First-principles data

gaseous SOF2, name: thionyl fluoride | G0W0@ωB97X-D3(BJ)//ωB97X-D3(BJ) | binding energy of occupied level 1 counted down from the HOMO, degenerate levels counted once 12.6 eV | binding energy of occupied level 2 counted down from the HOMO, degenerate levels counted once 14.1 eV | binding energy of occupied level 3 counted down from the HOMO, degenerate levels counted once 14.9 eV | binding energy of occupied level 4 counted down from the HOMO, degenerate levels counted once 16.3 eV | binding energy of occupied level 5 counted down from the HOMO, degenerate levels counted once 17.1 eV | binding energy of occupied level 6 counted down from the HOMO, degenerate levels counted once 18.5 eV